Simulation summary

Pb2HgSnSe4 (P2/m) by HSE06 hybrid DFT (remark: doubtful: it includes the strain energy of another functional's geometry) => enthalpy of formation -0.41 eV/atom
RhPd (P-3m1) by r2SCAN meta-GGA => enthalpy of formation 0.08 eV/atom
Ga6N2As3Sb (Pmm2) by PET-OMat-S (machine-learned potential) => enthalpy of formation -0.14 eV/atom
AgAsO3 (R-3) by DFT-LDA (remark: doubtful: it includes the strain energy of another functional's geometry) => enthalpy of formation -1.17 eV/atom
Ca2Zn3 (Immm) by BEEF-vdW (remark: doubtful: it includes the strain energy of another functional's geometry) => enthalpy of formation -0.26 eV/atom
Sr2CuO2ClBr (I4mm) by HSE06 hybrid DFT (remark: doubtful: it includes the strain energy of another functional's geometry) => enthalpy of formation -2.07 eV/atom
ZrSn3S8 (P3m1) by vdW-DF-C09 (remark: doubtful: it includes the strain energy of another functional's geometry) => enthalpy of formation -0.90 eV/atom
Ta3Nb4C7 (R-3m) by DFT (PBEsol) => enthalpy of formation -0.66 eV/atom
Mg2PtPd3 (Cmmm) by HSE06 hybrid DFT (remark: doubtful: it includes the strain energy of another functional's geometry) => enthalpy of formation -0.72 eV/atom
Mg3ZnGa2P2N8 (P1) by DFT (PBEsol) => enthalpy of formation -0.80 eV/atom
Hf4TaN4 (I4/m) by r2SCAN+SOC => enthalpy of formation -1.63 eV/atom
Nb2WMo (Fm-3m) by r2SCAN meta-GGA => enthalpy of formation -0.09 eV/atom